Simulation summary

When the band of the O-H stretch of hydrogen-bonded OH bonded to Si (the lower in wavenumber of 2 such; one mode per cell) at the reacting site before the step O-H* + SiMe3(NC4H8) → O-SiMe2(NC4H8)* + CH4 on amorphous SiO2 surface with 4.1 OH groups per nm² (1.5 nm² per periodic cell) is calculated with PBEsol (remark: one small patch, and a learned potential made the glass), the mean length of the stretching bonds is 0.993 Å.
We ran rev-vdW-DF2 on the band of the Si-N stretch of NH2 bonded to Si (2 modes per cell) at the reacting site after the step N-H* + Si(nPr)(OMe)3 → N-Si(nPr)(OMe)2* + MeOH on β-Si3N4(0001) (NH2: 6.0 nm⁻², NH: 6.0 nm⁻²) (1.5 nm² per periodic cell) (remark: the product may have lower forms) and found that its mean length of the stretching bonds is 1.738 Å.